DFT results

crystal; symmetry; theory; remark; maximum zone-center phonon frequency (no LO-TO splitting) [cm^-1]
Na2ZnSiO4; C2221; MACE-MPA-0 (machine-learned potential); without LO-TO splitting; 909